Simulation summary

[rev-vdW-DF2] clean Ru(0001), band of the bend of NH bonded to N and two Ru (the higher in wavenumber of 2 such; one mode per cell) at the reacting site after the step N2H4 → NHNH2* + H* (N2H4 dissociates at a bond to H), cell area 1.0 nm² (remark: such values missed their lab check in r2SCAN+rVV10; the product may have lower forms): wave number (harmonic) = 1285 cm-1
[r2SCAN+rVV10] Si(001)-(2×1) surface terminated with hydrogen except at the reaction site, band of the wag of SiH2 bonded to two Si (mixed with the bend of SiH bonded to Cl and two Si; one mode per cell) at the reacting site before the step Cl* + H* → HCl(g) (with both atoms from the first of two neighbouring top atoms that aren't dimerised (SiH-Cl and SiH-H); each site atom also has an outer H), cell area 2.4 nm²: wave number (harmonic) = 656 cm-1, harmonic vibrational frequency upon H-to-D isotopic substitution = 497 cm-1
[r2SCAN+rVV10] α-cristobalite SiO2(101) with 4.9 single silanols per nm², band of the Hf-N stretch of N bonded to two C and Hf (mixed with the rock of CH3 bonded to N; one mode per cell) at the reacting site after the step O-H* + HfCp(NMe2)3 → O-Hf(C5H5)(NMe2)2* + HNMe2, 1.6 nm² cell (remark: such values missed their lab check in r2SCAN+rVV10; the product may have lower forms): wave number (harmonic) = 546 cm-1, harmonic vibrational frequency upon H-to-D isotopic substitution = 484 cm-1
[r²SCAN] hexagonal La2O3 [P-3m1], interstitial H next to interstitial H, charge +2, at a 4-fold site of O, C1 but nearly Cs symmetry, local vibrational mode: the 6th highest of 6, shared by the defect's H and H: wave number within the harmonic approximation = 964 cm-1, harmonic wavenumber with deuterium substituted for both of the defect's hydrogen atoms = 690 cm-1
[PBEsol] TiN(111), with a full layer of O in the places of the next N, band of the symmetric Ti-O stretch of O bonded to three Ti (the highest in wavenumber of 3 such; one mode per cell), 0.9 nm² cell (remark: such values missed their lab check in r2SCAN+rVV10; an idealized termination): wave number (harmonic) = 596 cm-1
[HSE06] diamond-cubic Ge [Fd-3m], Si on Ge's site next to interstitial H, at the measured lattice, charge +1, C3v symmetry, local vibrational mode: the 3rd highest of 4, a bend or wag of H across its bonds to Si and Ge, 2-fold degenerate: harmonic wavenumber for a supercell of 64 lattice sites with single-k-point sampling = 358 cm-1
[HSE06 at r2SCAN's lattice] ordered Hf₀.₅Zr₀.₅O₂ [Pc], Si(Hf)-Hᵢ associate, polar orthorhombic phase, Hf and Zr in alternate (001) planes, charge -1, C1 symmetry, local vibrational mode: the 2nd highest of 6, a bend or wag of H across its bond to Si: wave number within the harmonic approximation = 955 cm-1
[PBEsol] AlN(0001), with NH2 on three in four of the top Al atoms and NH3 on the rest, band of the less bonded N-H stretch of hydrogen-bonded NH2 bonded to Al (3 modes per cell), 1.0 nm² cell (remark: the slab has an unscreened polarization field): intensity-weighted band centre (harmonic) = 3412 cm-1